| Compound | Symmetry | System | measured | Method | Remark | Result |
|---|---|---|---|---|---|---|
| VMo5Si2 | No. 115 | in the VMo5Ge2 lattice | - | TM | - | density of electronic states g(E) within roughly 0.2 eV on either side of the Fermi level 0.510 states/eV per atom |
| MnTe | No. 129 | - | MnTe (NiAs type, P63/mmc): ordered moment = 5 μB (for Mn) | DFT (LDA) | not the ground state | density of electronic states g(E) within roughly 0.2 eV on either side of the Fermi level 0.835 states/eV per atom; degree of spin polarisation around E_F 47.85 %; maximum spin magnetic moment on a single atom 1.650 Bohr magnetons |
| Ta3Al | P4/mmm | - | - | DFT (LDA) | - | density of electronic states g(E) within roughly 0.2 eV on either side of the Fermi level 0.605 states/eV per atom |
| Zr2CdAl | P4/mmm | - | - | DFT (r2SCAN) | - | density of electronic states g(E) within roughly 0.2 eV on either side of the Fermi level 0.699 states/eV per atom; average band velocity magnitude at E_F 3.836 10⁵ m/s; G_VRH 43.74 GPa; E_Hill 114.2 GPa; elastic tensor component C11 132.8 GPa; elastic tensor component C12 88.54 GPa |
| Cd2LuPt | No. 63 | - | - | AM05 | - | density of electronic states g(E) within roughly 0.2 eV on either side of the Fermi level 0.442 states/eV per atom |
| CoNb | No. 221 | - | - | DFT (LDA) | - | density of electronic states g(E) within roughly 0.2 eV on either side of the Fermi level 1.623 states/eV per atom; average band velocity magnitude at E_F 2.562 10⁵ m/s; degree of spin polarisation around E_F -10.40 %; maximum spin magnetic moment on a single atom 1.196 Bohr magnetons |
| MgTi4Co5 | P4/mmm | - | - | MS1 | doubtful | density of electronic states g(E) within roughly 0.2 eV on either side of the Fermi level 0.444 states/eV per atom; maximum spin magnetic moment on a single atom 1.366 Bohr magnetons |
| TaMo3Rh2Co2 | No. 42 | - | - | DFT (r2SCAN) | - | density of electronic states g(E) within roughly 0.2 eV on either side of the Fermi level 0.706 states/eV per atom |
| HoMg2 | No. 227 | - | - | WC | - | density of electronic states g(E) within roughly 0.2 eV on either side of the Fermi level 6.353 states/eV per atom; degree of spin polarisation around E_F -88.89 %; maximum spin magnetic moment on a single atom 3.481 Bohr magnetons |
| YCo | Cmcm | on the lattice of YAl | - | TM | - | density of electronic states g(E) within roughly 0.2 eV on either side of the Fermi level 0.987 states/eV per atom; average band velocity magnitude at E_F 2.750 10⁵ m/s; degree of spin polarisation around E_F -16.45 %; maximum spin magnetic moment on a single atom 1.207 Bohr magnetons |
| AuIn4P2 | No. 12 | - | - | DFT (r2SCAN) | - | density of electronic states g(E) within roughly 0.2 eV on either side of the Fermi level 0.341 states/eV per atom |
| hexagonal close-packed Nb | - | - | - | DFT (PBEsol) | - | density of electronic states g(E) within roughly 0.2 eV on either side of the Fermi level 1.335 states/eV per atom; average band velocity magnitude at E_F 5.072 10⁵ m/s |